{"formula": "Sr2SbAsH2", "sg": "Pm, monoclinic", "xc": "hybrid DFT (HSE06)", "ΔE_mix vs. P21/m SrAsH and P21/m SrSbH [meV atom⁻¹]": 19.61}